DFT results

Within r²SCAN+U fit to orders, mean field, LiVPO4 (Cmcm) (transition: Néel) is found to have a mean-field Néel temperature by the fit to orders of 366 K. Within r²SCAN+U fit to orders, NiFeO(AsO4) (C2/c, no. 15) (transition: Néel) is found to have a mean-field Néel temperature by the fit to orders of 324 K, a Curie-Weiss temperature by the fit to orders of -312 K, a magnon bandwidth by the fit to orders of 45 meV and a magnon speed by the fit to orders of 15.3 km/s. Within r²SCAN fit to orders, mean field, BaFe2Se4 (I4/m, no. 87) (transition: Néel) is found to have a mean-field Néel temperature by the fit to orders of 2409 K. tetragonal perovskite BiCoO3 was studied in r²SCAN+U fit to orders, mean field, where its mean-field Néel temperature by the fit to orders equals 550 K. LiFeF4 (I41md, no. 109) (transition: Néel) was studied in r²SCAN+U fit to orders, where its mean-field Néel temperature by the fit to orders equals 166 K, its Curie-Weiss temperature by the fit to orders equals -187 K, its magnon bandwidth by the fit to orders equals 17 meV and its magnon speed by the fit to orders equals 5.8 km/s. CuFeS2 (I-42d, no. 122) (transition: Néel) was studied in r²SCAN fit to orders, mean field, where its mean-field Néel temperature by the fit to orders equals 1463 K. Within r²SCAN+rVV10 fit to orders, TlCuFe2Se4 (P4122) (transition: Néel) is found to have a mean-field Néel temperature by the fit to orders of 1530 K, a Curie-Weiss temperature by the fit to orders of -1971 K, a magnon bandwidth by the fit to orders of 199 meV and a magnon speed by the fit to orders of 54.8 km/s. CrVO3 (R-3, no. 148) (transition: Néel) was studied in r²SCAN+U fit to orders, where its mean-field Néel temperature by the fit to orders equals 216 K, its Curie-Weiss temperature by the fit to orders equals -48 K, its magnon bandwidth by the fit to orders equals 58 meV and its magnon speed by the fit to orders equals 7.1 km/s. Ga3MoO6 (R-3, no. 148) (transition: Néel) was studied in r²SCAN+U fit to orders, where its mean-field Néel temperature by the fit to orders equals 1862 K, its Curie-Weiss temperature by the fit to orders equals -1923 K, its magnon bandwidth by the fit to orders equals 318 meV and its magnon speed by the fit to orders equals 99.9 km/s. Within r²SCAN+rVV10 fit to orders, mean field, rutile-type MnF2 is found to have a mean-field Néel temperature by the fit to orders of 134 K. Within r²SCAN fit to orders, mean field, hematite (Fe2O3) (transition: Néel) is found to have a mean-field Néel temperature by the fit to orders of 1541 K. KCoFe3O7 (P3, no. 143) (transition: Néel) was studied in PBE+U fit to orders, mean field, where its mean-field Néel temperature by the fit to orders equals 1807 K. Within r²SCAN+U fit to orders, mean field, LiRuWO6 (P-421m, no. 113) (transition: Néel) is found to have a mean-field Néel temperature by the fit to orders of 415 K. Rb3NiF5 (P4/mmm) (transition: Néel) was studied in r²SCAN+U fit to orders, mean field, where its mean-field Néel temperature by the fit to orders equals 173 K. Within r²SCAN+U fit to orders, mean field, RbFeO2 (P212121, no. 19) (transition: Néel) is found to have a mean-field Néel temperature by the fit to orders of 1311 K. Within r²SCAN+U fit to orders, CoAsO4 (Cmcm) (transition: Néel) is found to have a mean-field Néel temperature by the fit to orders of 129 K, a Curie-Weiss temperature by the fit to orders of -65 K, a magnon bandwidth by the fit to orders of 27 meV and a magnon speed by the fit to orders of 7.6 km/s. Within r²SCAN+rVV10 fit to orders, mean field, RbNiBr3 (Pm-3m) is found to have a mean-field Néel temperature by the fit to orders of 885 K. Within r²SCAN+U fit to orders, mean field, NiCo2O3 (P-3m1, no. 164) (transition: Néel) is found to have a mean-field Néel temperature by the fit to orders of 390 K. Within r²SCAN+rVV10 fit to orders, mean field, beta-MnS (F-43m, no. 216) is found to have a mean-field Néel temperature by the fit to orders of 485 K. Within r²SCAN+U fit to orders, Fe2O(AsO4) (C2/c, no. 15) (transition: Néel) is found to have a mean-field Néel temperature by the fit to orders of 427 K, a Curie-Weiss temperature by the fit to orders of -86 K, a magnon bandwidth by the fit to orders of 69 meV and a magnon speed by the fit to orders of 11.6 km/s. Within r²SCAN+U fit to orders, mean field, BaNi2(PO4)2 (R-3, no. 148) (transition: Néel) is found to have a mean-field Néel temperature by the fit to orders of 23 K. Within r²SCAN+U fit to orders, Ni6MnO7 (R-3m) (transition: Néel) is found to have a mean-field Néel temperature by the fit to orders of 445 K, a Curie-Weiss temperature by the fit to orders of -428 K, a magnon bandwidth by the fit to orders of 126 meV and a magnon speed by the fit to orders of 32.1 km/s. NiTcO3 (R3c) was studied in r²SCAN+U fit to orders, where its mean-field Néel temperature by the fit to orders equals 533 K. Within r²SCAN+U+rVV10 fit to orders, mean field, Rb3Mn2Br7 (I4/mmm, no. 139) is found to have a mean-field Néel temperature by the fit to orders of 102 K. Within r²SCAN+U fit to orders, mean field, K2MnCl5 (P4/mmm) (transition: Néel) is found to have a mean-field Néel temperature by the fit to orders of 211 K. Within r²SCAN+U fit to orders, mean field, Na2Ni3O6 (C2/m, no. 12) (transition: Néel) is found to have a mean-field Néel temperature by the fit to orders of 33 K. Within r²SCAN+U fit to orders, BaFe2O4 (Cmc21, no. 36) (transition: Néel) is found to have a mean-field Néel temperature by the fit to orders of 1280 K, a Curie-Weiss temperature by the fit to orders of -1296 K, a magnon bandwidth by the fit to orders of 133 meV and a magnon speed by the fit to orders of 37.0 km/s. CoFeVO5 (C2/c) (transition: Néel) was studied in r²SCAN+U fit to orders, where its mean-field Néel temperature by the fit to orders equals 446 K, its Curie-Weiss temperature by the fit to orders equals -353 K, its magnon bandwidth by the fit to orders equals 57 meV and its magnon speed by the fit to orders equals 18.5 km/s. LiMnP (Fddd) (transition: Néel) was studied in r²SCAN+rVV10 fit to orders, where its mean-field Néel temperature by the fit to orders equals 1405 K and its Curie-Weiss temperature by the fit to orders equals -2646 K. La2ZnNiO5 (Ima2) (transition: Néel) was studied in r²SCAN+U fit to orders, mean field, where its mean-field Néel temperature by the fit to orders equals 414 K. CsVH3 (P63/mmc) (transition: Néel) was studied in r²SCAN+rVV10 fit to orders, mean field, where its mean-field Néel temperature by the fit to orders equals 1481 K. Within r²SCAN+U fit to orders, mean field, rhombohedral FeF3 (R-3c) (transition: Néel) is found to have a mean-field Néel temperature by the fit to orders of 531 K.